DFT results

At the HSE level, an O vacancy near the interface of SiO2 on Si-strained Si0.5Ge0.5(001) (interface 1, depth 0.4 Å into a-SiO2, 2 silicon neighbors) (remark: one site in one model; shallow levels aren't counted) shows a charge state stable throughout the band gap of Si0.5Ge0.5 of 0.00 e.